Calculated properties

Crystal  Space group  System  Functional  Result
LaCuTeS  P2_1/c, no. 14  -  r2SCAN  computed smallest valence-to-conduction band separation at the same k-point 0.68 eV
Cu2FeSnSe4  I-42m  -  r2SCAN  maximum on-site magnetic moment 3.29 Bohr magnetons; spontaneous magnetization 0.00 T; E(lowest non-FM order) − E(FM) -21 meV per magnetic atom
NaAlSe2  I4/mcm, no. 140  -  B3LYP  optical dielectric constant 4.72; lowest optical phonon frequency at Γ -28 cm^-1; wavenumber of the highest vibrational mode at the Brillouin zone center with TO–LO splitting 405 cm^-1
Fe3B2  P4/mbm, no. 127  -  Meep, on r2SCAN  ER of the wire-grid polarizer (WGP) at 248 nm 28.4 dB; TM transmittance of the wire-grid polarizer at 248 nm 45 %
Ca2ZnGa3  P-6m2, no. 187  -  r2SCAN  calculated density 4.52 g/cm³; formation energy with respect to competing phases 31 meV atom⁻¹; energy of cohesion 2.87 eV atom⁻¹; total density of states (TDOS) at E_F 0.43 per eV per atom
ScTi2N2 (201) surface  C2/m, no. 12  -  r2SCAN  workfunction 2.70 eV
Zr(SO4)2  Pnma  -  r2SCAN  lattice thermal conductivity along the a axis at room temperature from the Boltzmann transport equation with r2SCAN 1.26 W m-1 K-1; lattice thermal conductivity along the b axis at room temperature (BTE, r2SCAN) 1.49 W m-1 K-1; c-axis lattice thermal conductivity at room temperature from the Boltzmann transport equation with r2SCAN 1.21 W m-1 K-1; phonon MFP at 50% of cumulative κ_L at room temperature from the Boltzmann transport equation with r2SCAN 2.4 nm; average lattice thermal conductivity κ_L at room temperature without isotope scattering (Boltzmann transport equation, r2SCAN) 1.33 W m-1 K-1; r2SCAN BTE 4ph share of heat-carrying phonon scattering at room temperature 28.5 %
InGaSnO5  P2/m, no. 10  -  AMSET without the carriers' screening of phonons (r2SCAN's bands fitted to HSE06's, with spin-orbit coupling)  AMSET-calculated electron mobility μ_e at 900 K 18 cm2/V·s; maximum n-type power factor at 900 K (AMSET) 2.4 μW/(cm K²); Seebeck coefficient calculated with AMSET at 900 K and an electron concentration of 10¹⁹ cm⁻³ -257 μV K⁻¹; maximum n-type thermoelectric figure of merit at 900 K for an assumed κ_L 0.18; electron mobility μ_e at 900 K along the second-highest-mobility axis (AMSET) 18 cm2/V·s; electron POP scattering rate at 900 K (undoped crystal) 329.0 per ps
Mg3CdTe4  P-43m  -  HSEsol  optical dielectric constant 5.51; lowest optical phonon frequency at Γ 45 cm^-1; wavenumber of the highest vibrational mode at the Brillouin zone center with TO–LO splitting 288 cm^-1
Ti2ZnIn  P4/mmm, no. 123  -  r2SCAN  calculated density 6.60 g/cm³; formation energy with respect to competing phases -14 meV atom⁻¹; energy of cohesion 3.59 eV atom⁻¹; total density of states (TDOS) at E_F 0.26 per eV per atom
AsSe2  P2_1, no. 4  temperature: 600, carriers: holes, doping: 19  phonons at Γ and the response to a field (r2SCAN+rVV10)  total (electronic + ionic) dielectric constant passed to AMSET 14.2; effective PO phonon energy ħω_PO 16 meV
BiNb2O6F  Imma, no. 74  -  r2SCAN  calculated density 5.91 g/cm³; energy of cohesion 5.82 eV atom⁻¹